Computed values

LAK on r2SCAN geometries predicts that an O atom (bonded to 2 In and 1 Zn; 2.92 Å from the defect) at interstitial H (charge +1; as a hydroxyl; nearest metals In at 2.7 Å, Zn at 2.8 Å, In at 2.8 Å, In at 3.1 Å and In at 3.1 Å) in amorphous InGaZnO4 (cooled at 270 K/ps) (remark: such values missed their lab check; a learned potential made the glass; includes a lasting rearrangement of the glass) has a nuclear quadrupole coupling constant C_Q of ¹⁷O of -4.62 MHz.